clean Si0.5Ge0.5(100)-p(2×2) with asymmetric dimers after uptake of 9.8 H/nm², removal of one surface atom as SiH2(g), 1.23 nm² slab cell
functional: RPBE//r²SCAN+rVV10
remark: not checked against measurements; a rebuilt layer, which a real surface needn't reach; an upper bound; one random arrangement of the alloy
removal energy (at the easiest site found, with any ligands taken from the surface): 3.27 eV

alpha-Al2O3 [R-3c], Be on Al's site, charge 0, spin 1/2, about C1 symmetry, nucleus: O with 4 Al at 1.87 to 2.03 Å, 2.46 Å from the atom with the most spin
functional: HSE06
isotropic ¹⁷O hyperfine coupling a: -20.0 MHz
axial ¹⁷O hyperfine coupling b (A∥ = a + 2b): -22.8 MHz
quadrupole coupling eQVzz/h of ¹⁷O: -0.97 MHz
field-gradient asymmetry η: 0.82
net spin on the atom (in its Voronoi cell): 0.130 electrons
net s spin on the atom (in its PAW sphere): 0.003 electrons

the reaction cyclo[CH2CH2CHCHCH]* → CpH* + H* on Si-terminated Mo5Si3(110)
functional: rev-vdW-DF2
remark: not checked against measurements
reaction energy (each species adsorbed separately): -0.35 eV

monoclinic ZrO2, Zn at the Zr position, charge -1, spin 1/2, about C1 symmetry, nucleus: Zr with 7 O at 2.02 to 2.33 Å, 4.67 Å from the atom with the most spin
functional: DD-PBE0 on HSE06 geometries
remark: this charge is never the stable one; the isotropic part is numerically unsure by about 3 MHz; the isotropic part lacks core polarization
isotropic ⁹¹Zr hyperfine coupling a: -7.48 MHz

reaction Ni(CH2CHCH2)(Cp)* → Ni(CH2CHCH2)* + (Cp)* on Ni/Si-terminated NiSi(111) precovered with 1.9 (Cp) per nm², slab cell with a surface area of 1.54 nm²
functional: harmonic transition-state theory on RPBE//rev-vdW-DF2
remark: a lower path may have been missed; may be too fast, as any rise to the separated fragments isn't counted
log10 of the forward rate constant in s⁻¹ (200 °C): 8.5
log10 of the forward rate constant in s⁻¹ (300 °C): 9.6
log10 of the forward rate constant in s⁻¹ (400 °C): 10.3
log10 of the reaction probability per collision from the gas (300 °C, if the layer doesn't block it): -7.9

free-standing 1H-WSe2 monolayer with one top-face Se monovacancy and a single He atom on the sheet
functional: rev-vdW-DF2 on r²SCAN+rVV10 geometries
remark: r2SCAN+rVV10 missed its lab check on the few such cases measured; partly strain, at r2SCAN+rVV10's lattice constant
energy relative to the free gas (at the transition state for passing through): 4.96 eV
barrier to pass through the sheet from its physisorption well on the upper side: 4.99 eV

Ge, Bi–vacancy pair (E center) (v_{Ge}–Bi_{Ge}), at the measured lattice, charge -2, spin 1/2, about Cs symmetry, nucleus: Ge with 3 Ge at 2.47 to 2.52 Å, with the most spin, mean of 2 alike
functional: HSE06
remark: probably depends on the cell's size; sensitive to the k-mesh; the isotropic part lacks core polarization
isotropic ⁷³Ge hyperfine coupling a: -137 MHz
axial ⁷³Ge hyperfine coupling b (A∥ = a + 2b): -7.19 MHz

gallium zinc oxide (amorphous, 1 Ga per 2 Zn), O atom (bonded to 4 Zn; 3.86 Å from the defect) at interstitial H (charge -1; as a hydroxyl; nearest metals Ga at 2.4 Å, Ga at 2.6 Å, Zn at 2.6 Å, Zn at 2.8 Å and Zn at 3.0 Å)
functional: LAK on r²SCAN geometries
remark: such values missed their lab check; a learned potential made the glass; metals trap two of the electrons, and in HSE06 such forms are almost never as stable as charge +1
quadrupole coupling C_Q of ¹⁷O: 1.24 MHz